Computed values

PBEsol run on wurtzite ZnO with Ca on 50% of the cation sites, stress-free, one quasi-random Zn24Ca24O48 cell (remark: the same calculation in r2SCAN+rVV10 missed its lab check) finished: high-frequency dielectric constant perpendicular to the c axis = 3.94, ε∞,∥ = 3.98
r2SCAN+rVV10 run on wurtzite-type Zn0.67Mg0.33O containing 8.33 at.% substitutional sulfur on an anion basis, zero stress, one Zn32Mg16O44S4 special quasirandom structure (SQS) (remark: this method missed its lab check) finished: high-frequency dielectric constant perpendicular to the c axis = 3.84, ε∞,∥ = 3.95
r2SCAN run on wurtzite AlN co-doped with Be (4.17% of cation sites) and Ti (4.17% of cation sites), zero stress, one Al44Be2Ti2N48 special quasirandom structure (SQS) (remark: the same calculation in r2SCAN+rVV10 missed its lab check) finished: high-frequency dielectric constant perpendicular to the c axis = 4.36, ε∞,∥ = 4.60
PBEsol run on wurtzite GaN co-doped with Zn (8.33% of cation sites) and Zr (8.33% of cation sites), (0001) film, +2% epitaxial strain, one Ga40Zn4Zr4N48 SQS supercell (remark: the same calculation in r2SCAN+rVV10 missed its lab check) finished: high-frequency dielectric constant perpendicular to the c axis = 6.46, ε∞,∥ = 6.62